First-principles data

Within DFT (PBEsol), a V_{Rh}⁰ center in PtRhYSi₂ (I4̄m2, tetragonal) (relative to the pure elements, supercell of 25 atoms) is found to have a formation energy E_f of 1.92 eV. Within MACE-MPA-0 (machine-learned potential), a Cᵢ⁰ center in Pd₈Mn (I4/mmm, tetragonal) (Mn-rich limit, 27-atom supercell) is found to have a formation energy E_f of 0.42 eV. Within DFT (PBEsol), a neutral P vacancy (next to 1 Al and 3 In) in In4Ga3AlP8 (Cm) (32-atom cell, from the pure elements) (remark: doubtful) is found to have a formation energy E_f of 2.44 eV. Within DFT (PBEsol), a V_{Mg}⁰ center (next to 1 Se and 3 Te) in ordered Mg₀.₅Cd₀.₅Se₀.₂₅Te₀.₇₅ (C2, monoclinic) (relative to the pure elements, supercell of 32 atoms) (remark: doubtful) is found to have a formation energy E_f of 3.76 eV.